DFT results

compound & system & method & remark & result \\
\hline
a-InGaZnO₄ cooled at a rate of 270 × 10¹² K/s & In atom (bonded to 5 O; 2.18 Å from the defect) at an O vacancy (charge +2; the missing O was bonded to 2 In and 2 Zn; nearest metals In at 2.2 Å, In at 2.4 Å, Zn at 2.7 Å, Zn at 2.9 Å and Zn at 3.1 Å) & HSE06 on r2SCAN geometries & such values missed their lab check, which had only other elements; a learned potential made the glass & ¹¹⁵In quadrupolar coupling constant C_Q 170 MHz \\
a-In–Ga–Zn–O with cation ratio In:Ga:Zn = 10:1:1 & In atom (bonded to 5 O; 3.73 Å from the defect) at interstitial H (charge -1; as a hydroxyl; nearest metals In at 2.6 Å, Ga at 2.7 Å, In at 2.7 Å, In at 3.1 Å and Zn at 3.2 Å) & DFT-r2SCAN & such values missed their lab check, which had only other elements; a learned potential made the glass; metals trap two of the electrons, and in HSE06 such forms are almost never as stable as charge +1; includes a lasting rearrangement of the glass & ¹¹⁵In quadrupolar coupling constant C_Q -154 MHz; electric-field-gradient (EFG) asymmetry η 0.66 \\
a-In–Ga–Zn–O with cation ratio In:Ga:Zn = 5:1:3 & In atom (bonded to 6 O at 2.06 to 2.29 Å), defect-free, quenched sample 4 & HSE06 on r2SCAN geometries & such values missed their lab check, which had only other elements; a learned potential made the glass; the sign means little, as η is near 1 & ¹¹⁵In quadrupolar coupling constant C_Q -183 MHz \\
a-In–Ga–Zn–O with cation ratio In:Ga:Zn = 1:1:4 & In atom (bonded to 6 O at 2.13 to 2.36 Å), defect-free, quenched sample 4 & LAK on r2SCAN geometries & such values missed their lab check, which had only other elements; a learned potential made the glass & ¹¹⁵In quadrupolar coupling constant C_Q -193 MHz \\
a-In–Ga–Zn–O with cation ratio In:Ga:Zn = 2:2:1 & In atom (bonded to 6 O at 2.10 to 2.36 Å), defect-free, quenched sample 5 & DFT-r2SCAN & such values missed their lab check, which had only other elements; a learned potential made the glass & ¹¹⁵In quadrupolar coupling constant C_Q 109 MHz; electric-field-gradient (EFG) asymmetry η 0.45 \\
am-In₂O₃ & In atom (bonded to 4 O; to 5 O without the defect; 3.29 Å from the defect) at interstitial H (charge +1; as a hydroxyl; nearest metals In at 2.7 Å, In at 2.8 Å, In at 3.1 Å, In at 3.2 Å and In at 3.2 Å) & DFT-r2SCAN & such values missed their lab check, which had only other elements; a learned potential made the glass; includes a lasting rearrangement of the glass & ¹¹⁵In quadrupolar coupling constant C_Q -230 MHz; electric-field-gradient (EFG) asymmetry η 0.57 \\
a-InGaO (In:Ga = 3:1) & In atom (bonded to 4 O at 2.02 to 2.09 Å), defect-free, quenched sample 1 & r2SCAN with semicore states & such values missed their lab check, which had only other elements; a learned potential made the glass & ¹¹⁵In quadrupolar coupling constant C_Q -318 MHz \\
a-In–Ga–Zn–O with cation ratio In:Ga:Zn = 3:1:2 & In atom (bonded to 5 O at 2.03 to 2.40 Å), defect-free, quenched sample 1 & DFT-r2SCAN & such values missed their lab check, which had only other elements; a learned potential made the glass & ¹¹⁵In quadrupolar coupling constant C_Q -357 MHz; electric-field-gradient (EFG) asymmetry η 0.37 \\